Formula  Case  Method  Remark  O 1s binding energy shift without final-state effects, relative to the O average in the defect-free film [eV]  Change in the atom's initial-state O 1s binding energy on introducing the defect [eV]
a-InGaZnO4 cooled at a rate of 3 × 10¹² K/s  O atom (bonded to 4 In; 3.80 Å from the defect) at an O vacancy holding one H (charge +1; as H on metal; the missing O was bonded to 1 In, 1 Ga and 2 Zn; nearest metals Ga at 1.9 Å, Zn at 2.1 Å, Zn at 2.5 Å, In at 2.6 Å and Ga at 3.5 Å)  r²SCAN  not checked against measurements; a learned potential made the glass; without the cell's charged background, about 0.2 eV higher per unit of positive charge; with the core hole its sign may differ  0.76  -0.02